First-principles data

Within r2SCAN+rVV10, LiIrSn2 (space group P-3m1, trigonal) is found to have a net moment of 0.00 μB/atom. Within GGA-PBEsol, CsPaO3 (space group Pm-3m, cubic) is found to have an energy of formation of -3.11 eV/atom. Sn3O2F2 (space group Cmc21, orthorhombic) was studied in r²SCAN, where its theoretical least direct gap equals 1.30 eV and its theoretical band gap with spin-orbit coupling equals 1.29 eV. Within r²SCAN, Co2Pd (space group I4/mmm, tetragonal) is found to have an energy of formation of 0.05 eV/atom. HfGe2 (space group P6222, hexagonal) was studied in r2SCAN+rVV10, where its mean surface energy of the equilibrium shape equals 1.46 J/m², its flatness of the equilibrium shape equals 1, its elongation of the equilibrium shape equals 1.14, its sphericity of the equilibrium shape equals 0.92 and its formation energy of a 5 nm particle equals -0.253 eV per atom. ordered Ta5Te2.5Se6.5 (space group Cm, monoclinic) was studied in r2SCAN+rVV10, where its energy of formation equals -0.72 eV/atom. the Hf3SnO8 (121) surface (space group Pmmm, orthorhombic) was studied in r²SCAN, where its surface energy equals 1.64 J/m2. Hf4Ag2AlN2 (space group P63/mmc) was studied in r²SCAN, where its bulk modulus equals 147 GPa.